First-principles data

| Compound | Case | Method | Remark | Anisotropic ¹⁰⁷Ag hyperfine constant b (A_∥ = a + 2b) [MHz] |
|---|---|---|---|---|
| monoclinic gallium oxide | silver replacing gallium, charge +1, spin 1/2, on the Ga site with 6 O at a mean 2.00 Å, about C1 symmetry, nucleus: Ag with 6 O at 1.98 to 2.22 Å, part of the defect, 2.15 Å from the atom with the most spin | PBEsol on HSE06 geometries | transition-metal guests' couplings missed their lab check; the orbital term is left out, and may be large | -21.2 |